formula & space group & method & G [GPa] & E [GPa] & Poisson's ratio (μ) & ρ [g cm⁻³] & bulk modulus B [GPa] & AU \\
\hline
Sc₄Ru₇Si₆ & Im-3m & r²SCAN & 90.1 & 232 & 0.29 & 6.87 & 183 & 0.01 \\
ZrTaGaC & P-6m2 & r²SCAN & 106 & 264 & 0.25 & 9.55 & 173 & 0.13 \\
Pb₃ZrTi₂O₉ & Pmm2 & r²SCAN & 43.6 & 113 & 0.29 & 7.75 & 69.6 & 3.2 \\
Rb₃Al₂H₉ & P6₃/mmc & r²SCAN & 10.6 & 26.4 & 0.24 & 2.41 & 17.2 & 0.16 \\
Y4MgGa12 & Im-3m & r²SCAN & 35.5 & 92.0 & 0.29 & 6.12 & 74.7 & 0.39 \\
BaCaIn₂Sn₂ & P-3m1 & r²SCAN & 23.9 & 59.1 & 0.23 & 5.50 & 35.1 & 0.82 \\
KYbS₂ & R-3m & r²SCAN & 28.4 & 70.4 & 0.24 & 4.54 & 45.1 & 0.54 \\
YPtCuSi₂ & I-4m2 & r²SCAN & 69.0 & 179 & 0.30 & 8.20 & 144 & 0.24 \\